Computed values

At the HSE06 with spin-orbit coupling where it matters, at 300 K level, Zn4SeS3 (space group I-42m) shows a conduction-band DOS effective mass from HSE06 of 0.19 mₑ.
According to r²SCAN+rVV10, orthorhombic CaAg(001) covered by monoclinic TaAs2(20-1) has a work of separation (WoS) of 2.08 J/m^2, a d_min (film–substrate) of 2.55 Å and a V_CPD of 2.19 eV.